## a-InGaZnO₄ cooled at a rate of 270 × 10¹² K/s, O atom (neighbours Ga at 1.84 Å (which has 4 O), Ga at 1.91 Å (4 O), Zn at 2.00 Å (4 O); 3.77 Å from the defect) at an O vacancy holding one H (charge 0; as H on metal; the missing O was bonded to 1 In, 1 Ga and 1 Zn; nearest metals Ga at 1.3 Å, Zn at 2.2 Å, In at 2.3 Å, In at 3.1 Å and Ga at 3.5 Å)
r2SCAN meta-GGA results
remark: a learned potential made the glass; it may ionize in a larger cell; this form is never the stable one in HSE06
atomic s spin population ρ_s in the PAW sphere: 0.005 electrons
l = 1 projected spin population in the atom's PAW augmentation sphere: 0.028 electrons

## 4H-SiC (space group P63mc), As on Si's site next to Sc on Si's site, in its lowest form at each charge
DD-r2SCAN results
remark: not checked against measurements
relaxation volume in charge state 0: 11.6 Å3
biaxial strain coefficient of the formation energy, (001) plane, tensile strain positive, charge state q = 0: -364 meV/%
formation energy change per unit tensile strain under [100] uniaxial stress, defect charge 0: -145 meV/%

## adsorbed tin cluster of 6 atoms on clean RuO₂(110), no reaction with the surface
DFT (PBEsol) results
remark: the same calculation in r2SCAN+rVV10 missed its lab check; a larger cell may hold a lower, longer shape; the slab's magnetism may be an artefact; the flat form isn't level
heaped or upright minus flat-lying energy difference: 0.93 eV

## oxidative addition step Ir(acac)(CO)₂ (g) + NH₃ (g) → IrH(acac)(NH₂)(CO)₂ (g), acac: acetylacetonate
ωB97X-D3(BJ) results
d(N–H) of the broken bond in the product: 2.57 Å
N-H Mayer BO (cleaved bond, product): 0.00
Mayer bond order (MBO) of the newly formed Ir–N bond in the product: 0.85

## free-standing ZrO₂ slab (parent phase: polar orthorhombic Pca21, orientation: (100), cation layers: 6), polar axis c, bare 1×2 supercell (51 Å²), 1 La_Zr and 1 F_O in the outermost cation layer
one-shot HSE06 on r2SCAN+rVV10 orbitals and geometries results
remark: not checked against measurements; the doped film is only metastable
energy of solution of La from hexagonal La₂O₃ and HF, releasing monoclinic ZrO₂ and H₂O: -2.354 eV per La

## polar orthorhombic (Pca21) HfO2 with Sr on 3.12% of the cation sites and compensating vacancies on 1.56% of the O sites, (001) film at +2% biaxial strain, one quasi-random Hf31SrO63 cell, uniform polarization reversal through the tetragonal structure
r2SCAN+rVV10 results
remark: not checked against measurements; the tetragonal structure is no minimum here, so the path may pass by others
polarisation switching barrier: 60.8 meV per formula unit
energy offset of the reversed-polarization state from the starting state, without dopant migration: 23.1 meV per formula unit
½ΔP on switching, c-axis component: 42.0 μC/cm²

## bare Mo(110), band of the up-and-down vibration of H bonded to three Mo (mixed with the in-plane vibration of H bonded to three Mo; the higher in wavenumber of 2 such; one mode per cell) at the reacting site before the step SiH2* → SiH* + H* (earlier: SiH4 dissociates at its bond to H, then the fragment gives H to the face), 1.1 nm² cell
r2SCAN+rVV10 results
remark: not checked against measurements
surface-normal component of the infrared intensity per cell: 0.2 km/mol

## bare amorphous Al2O3, C atom (bonded to 3 H and Si; one of 3 alike) of intact adsorbed SiMe3(NMe2), coverage 0.90 per nm²
r2SCAN on r2SCAN+rVV10 geometries results
remark: one small patch, and a learned potential made the glass; at best metastable, as a reacted form is lower
ground-state Bader charge of C: -0.71 e
Bader charge on core-ionised C, counting the hole's positive charge: -1.41 e
ΔN_Bader of the adsorbate (core-hole state minus ground state, overestimates charge transfer): 0.06
CLS_max − CLS_min for C 1s over like atoms (initial state): 0.43 eV

## amorphous SiO2 with 1.4 free OH per nm², ligand transfer O* + POCl3 → O-POCl2* + Cl*, which hands Cl to a top Si atom (originally bonded to 4 O), 1.45 nm² cell
r2SCAN+rVV10 results
remark: one patch of a glass that a learned potential made; the site is in a strained three-membered ring; the surface is metastable, as it has a lower form
length of the newly formed Cl-Si bond in the product: 2.07 Å
length of the newly formed P-O bond in the product: 1.55 Å

## HfSiO₄ (space group I4₁/amd, #141), Fe_Hf defect, charge -1, spin 5/2, about D2d symmetry, nucleus: Hf with 8 O at 2.06 to 2.28 Å, 3.56 Å from the atom with the most spin, mean of 4 alike
DD-PBE0 on HSE06 geometries results
spin-up minus spin-down electron count in the atom's Voronoi cell: 0.002 electrons

## monoclinic HfO₂, La_Hf-Cuᵢ pair, charge +1, spin 1/2, about C1 symmetry, nucleus: Cu with 4 O at 1.91 to 1.92 Å and 2 Hf at 2.56 Å, part of the defect and with the most spin
r2SCAN on HSE06 geometries results
remark: not checked against measurements
nuclear quadrupole coupling constant e²qQ/h of ⁶³Cu: 9.22 MHz

## decomposition CH₃NC(CH₂)NCH₂* → CH₃NC(CH₂)N* + CH₂* on θ-CuAl₂(101) with Al/Cu termination
r2SCAN+rVV10//rev-vdW-DF2 results
remark: the same calculation in rev-vdW-DF2 missed its lab check
reaction barrier measured from the adsorbed reactant: 1.24 eV

## cyclo[C(CH₂CH₃)(O)CHCCCH]* on Ir(100)
rev-vdW-DF2 results
shortest O–Ir bond length between adsorbate and surface: 2.18 Å
shortest C–Ir bond length between adsorbate and surface: 2.06 Å
length of the longest C-C bond within the adsorbed species: 1.55 Å
C–O bond length in the adsorbate: 1.52 Å

## clean nickel (111) surface, ordered monolayer of the alcohol C10H5F17O (R-OH → RO* + ½ H2, R = 1H,1H,2H,2H-perfluorodecyl), areal density 3.21 nm⁻², 1-molecule supercell
optB88-vdW on rev-vdW-DF2 geometries results
remark: not checked against measurements; uncertain by about 0.2 μB
ΔM_spin of the FM slab upon adsorption: 0.1 μB per molecule

## the reaction AlH(CH3)2* → Al(CH3)2* + H* on Al-terminated Al3Ti(110) precovered with 10.0 Cl per nm², 1.4 nm² cell
r2SCAN+rVV10//rev-vdW-DF2 results
remark: the same calculation in rev-vdW-DF2 missed its lab check on clean surfaces' barriers; the layer has a lower arrangement that the search missed; the barrier may be far too high, as the path may not begin at the reactant's lowest pose; the saddle has no imaginary mode on a rigid slab; the surface itself rearranges; may include a further rebuilding of the surface; it binds differently on the clean surface
ΔΔE_TS (covered − clean, each vs. gas phase): 0.39 eV

## added Ni atom in a-GeSe, charge: 0, configurational average over supercells
HSE06 on r2SCAN geometries results
remark: not checked against measurements; a learned potential made the glass
E_m for migration 10 Å away from the lowest-energy site: 1.33 eV

## m-ZrO₂(1̄11) (hydroxylated, 4.5 bridging OH per nm²), ordered monolayer of the aminosilane C16H37NSi (O-H* + R-SiMe2(NMe2) → O-SiMe2R* + HNMe2, R = dodecyl), areal density 2.25 nm⁻², 1-molecule supercell
rev-vdW-DF2 results
remark: this kind of calculation missed its lab check; such changes were mostly too negative; includes a rearrangement of the surface
change in work function after coating, taken as the vacuum-level step with band bending neglected: 0.13 eV

## ordered Mg₀.₁₂₅Zn₀.₈₇₅Se (space group F4̄3m, #216), As_Zn defect, atomically ordered alloy, substitution at the 4b Wyckoff site, 4 neighbouring Se atoms, average site–Se distance 2.47 Å
HSE06 hybrid DFT results
emission linewidth at room temperature for hole capture by the 0 charge state: 0.50 eV

## Zn4SeS3 (space group P-43m), Pb on Zn's site, an ordered alloy
HSE06 hybrid DFT results
nearest-neighbour Pb–S distance, charge state +2: 2.50 Å
Pb dopant offset from the lattice site at q = +2: 0.06 Å
nearest-neighbour Pb–S distance, charge state +1: 2.64 Å
Pb dopant offset from the lattice site at q = +1: 0.02 Å
nearest-neighbour Pb–S distance, charge state 0: 2.73 Å
Pb dopant offset from the lattice site at q = 0: 0.29 Å

## cubic BAs, Sᵢ defect, in the most stable geometry along its diffusion pathway
DFT (PBEsol) results
remark: not checked against measurements
relaxation volume in charge state 0: 21.5 Å3

## Cu impurity at the bcc W Σ5 (310)[001] symmetric tilt GB, substitutional at W site, 1.26 solute atoms/nm²
PBEsol + SOC + Landauer transport results
remark: the same calculation in r2SCAN missed its lab check on pure metals' clean boundaries; may not be converged
segregation-induced change in GB specific resistance: 0.19 fΩ m²
resistance–area product (RA): 1.43 fΩ m²
mean probability of electron backscattering at the interface: 53.6 %
area-normalised Landauer conductance, G/A: 0.3745 ×10¹⁵ S/m²

## h-BN (space group P63/mmc), B on N's site next to interstitial H, at the measured lattice, charge 0, spin 1/2, about Cs symmetry
r2SCAN on HSE06 geometries results
sum of B atomic spin populations: 0.72 electrons
sum of H atomic spin populations: 0.07 electrons
sum of N atomic spin populations: 0.20 electrons

## Ga₂O₃ bulk (space group C2/m), etch reaction 1/2 Ga2O3(s) + 3 HCl(g) + 2 CH3CN(g) → GaCl3(CH3CN)2(g) + 1.5 H2O(g)
r2SCAN+rVV10 results
energy change of the overall reaction per etched atom: -1.15 eV

## In-Zn-O in the amorphous phase (In:Zn at. ratio 1:3), O atom (neighbours Zn at 1.93 Å (which has 4 O), Zn at 1.97 Å (4 O), In at 2.15 Å (5 O), In at 2.24 Å (6 O)), quenched structure 6, no defects, broadening of 1 eV, energy axis shifted so the ZnO peak matches experiment
r2SCAN with half a core hole results
remark: such values missed their lab check; a learned potential made the glass
oxygen K-edge photoabsorption onset (defined by σ reaching 0.25 Mb): 532.21 eV
O K-edge XAS centroid (528–548 eV): 538.37 eV
E_peak (O K-edge XAS, peak 1 of 3): 535.4 eV
E_peak (O K-edge XAS, 2nd of 3 peaks): 536.9 eV
O K-edge absorption peak energy (3rd of 3 peaks): 546.1 eV

## amorphous InGaZnO_x (In/Ga/Zn molar ratio 5/1/3), O atom (bonded to 1 Ga and 2 Zn; 2.27 Å from the defect) at an O vacancy (charge +2; the missing O was bonded to 1 In and 3 Zn; nearest metals Zn at 2.2 Å, In at 2.2 Å, Zn at 2.3 Å, Zn at 2.3 Å and In at 2.8 Å)
r2SCAN meta-GGA results
remark: such values missed their lab check; a learned potential made the glass
¹⁷O QCC (C_Q): 5.46 MHz
EFG asymmetry parameter η: 0.14

## added Ca atom in a-TiO₂, total cell charge +2, mean over cells of the lowest-energy site
r2SCAN meta-GGA results
remark: a learned potential made the glass
QTAIM charge of Ca: 1.63 e
net magnetic moment (spin): 0.0 μ_B

## In-Zn-O in the amorphous phase (In:Zn at. ratio 2:1), In atom (with a share of the trapped electrons; neighbours O at 2.14, 2.16, 2.21 and 2.26 Å; nearest metal In at 3.22 Å; 2.03 Å from the defect) at an O vacancy with one H 4.4 Å away (charge -1; as H on metal; the missing O was bonded to 2 In and 2 Zn; the metals nearest to the vacant site are In at 1.8 Å, In at 2.0 Å, Zn at 2.2 Å, Zn at 3.2 Å and In at 3.5 Å)
r2SCAN meta-GGA results
remark: such values missed their lab check, which had only other elements; a learned potential made the glass; the structure isn't a minimum in HSE06; it may ionize in a larger cell; metals trap two of the electrons, and in HSE06 such forms are almost never as stable as charge +1
¹¹⁵In quadrupolar coupling constant C_Q: 199 MHz
EFG asymmetry parameter η: 0.81

## Al(Me-amd)(CH₃)₂ adsorbed on Al/Ru-terminated RuAl(110), Me-amd: N,N'-dimethylacetamidinate
optB88-vdW//rev-vdW-DF2 results
remark: the same calculation in rev-vdW-DF2 missed its lab check on binding energies; some starts fell apart, so it may be short-lived
G_ads (harmonic), 10 Pa, 200 °C: -0.37 eV
G_ads (harmonic), 10 Pa, 300 °C: -0.03 eV
G_ads (harmonic), 10 Pa, 400 °C: 0.32 eV

## Zn_Al near the a-Al₂O₃/a-In₃GaZn₂O₈ interface, interface 1, depth 0.3 Å into a-In₃GaZn₂O₈, 5 oxygen neighbors
HISS results
remark: one site in one model; involves a charge at which the stack's own anions bond to each other; not converged with the cell's size; the same calculation in HSE06 missed its lab check
effective U for charge state 0: 0.08 eV

## gas-phase WF₆ + GeH₄ ligand-exchange product complex before dissociation into WHF₅ and GeH₃F, S = 0
ωB97X-D3(BJ) results
tungsten–fluorine distance for the bond that the reaction cleaves: 2.28 Å
MBO of the W–F bond that breaks in the reaction: 0.27
germanium–hydrogen distance for the bond that the reaction cleaves: 3.97 Å
MBO of the Ge–H bond that breaks in the reaction: 0.00
r(W–H) for the bond made in the reaction: 1.68 Å
Mayer bond index of the W-H bond that the reaction creates: 0.94

## H:Si(001)-2×1, band of the bend of SiH bonded to three Si (2 modes per cell) at the reacting site before the step H* + H* → H2(g) (at neighbouring atoms of two dimers in one row (Si-H and Sn-H)), 2.4 nm² supercell
DFT (PBEsol) results
remark: not checked against measurements; rough, from few k-points
IR intensity per cell summed over both in-plane directions: 810 km/mol

## amorphous Ga-Zn oxide (Ga:Zn = 2:1), Ga atom (bonded to 4 O; 3.09 Å from the defect) at an O vacancy (charge +2; the missing O was bonded to 2 Ga and 1 Zn; nearest metals Ga at 2.1 Å, Zn at 2.1 Å, Ga at 2.5 Å, Zn at 2.8 Å and Ga at 3.1 Å)
r2SCAN meta-GGA results
remark: not checked against measurements; a learned potential made the glass; includes a lasting rearrangement of the glass; without the cell's charged background, about 0.2 eV higher per unit of positive charge; with the core hole its sign may differ
initial-state Ga 1s core-level binding energy shift relative to the Ga average in the defect-free film: 0.14 eV
defect-induced initial-state shift in the Ga 1s binding energy of the same atom: 0.34 eV